Computed values

Formula & Space group & Case & Functional & Defect formation enthalpy ΔH$_f$ [eV] \\
\hline
Ge3Si3N8 & R3 & neutral Si interstitial, 28-atom cell, from the pure elements & PET-OMat-S+D3(BJ) (machine-learned potential) & 6.78 \\